(2×1)-reconstructed Ge(100) surface with each dimer atom capped by a single H, etch step (*Ge)2(*GeH)GeH + HF(g) → (*Ge)2(*GeH)GeF + H2(g) (HF replacing H), 1.28 nm² cell
functional: r2SCAN+rVV10
remark: its k-points omit Γ, so the gap may be too wide
calculated Eg of the thin slab before reaction, surface states included: 1.38 eV
calculated thin-slab bandgap (transition state, surface states included): 1.39 eV
calculated HOMO–LUMO gap of the thin slab after the step (including surface states, any gaseous product removed): 1.39 eV

Mo(321) with adsorbed MoO3
functional: detailed balance with unit sticking on rev-vdW-DF2
remark: this method missed its lab check on binding energies
log10 of the desorption rate constant in s⁻¹ at 200 °C: -59.8
log10 of the desorption rate constant in s⁻¹ at 300 °C: -46.2
log10 of the desorption rate constant in s⁻¹ at 400 °C: -36.7